DFT results

K2CuCoH6 [P-3m1], (11-20) surface, 5.6 Å film | HSE06 | E_vac − E_CBM: 1.34 eV
L12 NbIr3 (311), film 3.5 angstroms in thickness | HSE06 | computed band gap: 0.00 eV
TiMo6CrN8 [#2] | r2SCAN | cell parameter a: 2.842 Å | b: 4.912 Å | c-axis length: 11.49 Å
Ba5Ag [P4/mmm] | MACE-MPA-0 (machine-learned potential) (remark: without LO-TO splitting) | highest optical phonon frequency at Γ: 73 cm^-1